{"compound": "orthorhombic GdMnB4 (gadolinium manganese boride)", "space_group": "Pbam, No. 55", "method": "r²SCAN", "44 component of the elastic stiffness tensor in Voigt notation [GPa]": 182, "55 component of the elastic stiffness tensor in Voigt notation [GPa]": 186, "66 component of the elastic stiffness tensor in Voigt notation [GPa]": 217}
{"compound": "RbTl2AsBr6", "space_group": "R-3", "method": "r²SCAN+rVV10", "splitting of the top two valence bands [eV]": 0.17}
{"compound": "HfZrMoPt", "space_group": "F-43m", "method": "r²SCAN", "imaginary dielectric function ε2 (interband only) at 0.5 eV": 66, "imaginary dielectric function ε2 (interband only) at 0.75 eV": 62, "imaginary dielectric function ε2 (interband only) at 1 eV": 46, "imaginary dielectric function ε2 (interband only) at 1.25 eV": 42, "imaginary dielectric function ε2 (interband only) at 1.5 eV": 38, "imaginary dielectric function ε2 (interband only) at 2 eV": 24}
{"compound": "orthorhombic LaCe2CuN4 (lanthanum cerium copper nitride)", "space_group": "Cmcm, No. 63", "method": "r²SCAN shifted to the HSE06 gap", "zero-frequency electronic refractive index": 3.17, "optical dielectric constant": 10.1, "n(589 nm)": 4.09, "Δn (long-wavelength limit)": 0.051, "refractive-index anisotropy at 589 nm": 0.159, "direct-transition absorption onset at α = 1 × 10⁴ cm⁻¹ [eV]": 1.88}
{"compound": "monoclinic PdGaSn3 intermetallic", "space_group": "C2/m, No. 12", "method": "r²SCAN", "imaginary dielectric function ε2 (interband only) at 3 eV": 14, "imaginary dielectric function ε2 (interband only) at 5 eV": 4.7}
{"compound": "HfZr2Pt2", "space_group": "P4/mbm", "method": "r²SCAN", "5d orbital population per Hf atom (occupied states)": 2.9, "occupied Hf 5d band centre relative to EF [eV]": -1.89, "4d orbital population per Zr atom (occupied states)": 3.0, "occupied Zr 4d band centre relative to EF [eV]": -2.52, "5d orbital population per Pt atom (occupied states)": 8.8, "occupied Pt 5d band centre relative to EF [eV]": -4.10}
{"compound": "tetragonal Ba2Au4Ga3Bi intermetallic", "space_group": "P-4m2, No. 115", "method": "r²SCAN", "density of states at the Fermi level with spin-orbit coupling [per eV per atom]": 0.48}
{"compound": "tetragonal La2Rh3AuAs4 (lanthanum rhodium gold arsenide)", "space_group": "P-4m2, No. 115", "method": "r²SCAN", "unscreened intraband plasma energy [eV]": 3.67, "minimum principal-axis bare plasma energy ħω_p,min [eV]": 2.71, "lowest-energy plasmon [eV]": 15.08, "solar absorptance of an opaque sample [%]": 48, "T_lum (film thickness 10 nm) [%]": 34, "width of the hyperbolic frequency range [eV]": 0.00}
{"compound": "MgNiP", "space_group": "P4/nmm", "method": "r²SCAN", "average volume per atom [A^3/atom]": 14.0}
{"compound": "monoclinic V3SBr7", "space_group": "Cm, No. 8", "method": "r²SCAN+U+rVV10", "effective mass of holes at an angle of 15° to [10−1] [m_e]": 3.0, "effective mass of holes at an angle of 25° to [101] [m_e]": 5.1, "mh* (∥ b) [m_e]": 13}
{"compound": "tetragonal NaNpF4 (sodium neptunium fluoride)", "space_group": "I41/amd, No. 141", "method": "r²SCAN+U", "enthalpy of formation [eV atom⁻¹]": -3.76}
{"compound": "orthorhombic LaGaSi (lanthanum gallium silicide)", "space_group": "Pmma, No. 51", "method": "r²SCAN", "theoretical E_gap [eV]": 0.00}
{"compound": "monoclinic ScPd8Cu2 intermetallic", "space_group": "C2/m, No. 12", "method": "r²SCAN", "enthalpy of formation [eV atom⁻¹]": -0.35}
{"compound": "orthorhombic Zr2AlSi3 (zirconium aluminum silicide)", "space_group": "Amm2, No. 38", "method": "r²SCAN", "perceptual lightness L*": 76, "colour parameter a*": -1, "b* (CIELAB color)": 0.00, "chroma C*": 1}
{"compound": "orthorhombic Bi2Fe2Al2O9 (bismuth iron aluminum oxide)", "space_group": "Pbam, No. 55", "method": "r²SCAN+U", "compression modulus [GPa]": 108}
{"compound": "hexagonal LaMgNi8B2 (lanthanum magnesium nickel boride)", "space_group": "P6/mmm, No. 191", "method": "r²SCAN", "avg. Bader vol. (La) [Å³]": 19.3, "avg. Bader vol. (Mg) [Å³]": 5.8, "avg. Bader vol. (Ni) [Å³]": 13.0, "avg. Bader vol. (B) [Å³]": 7.9}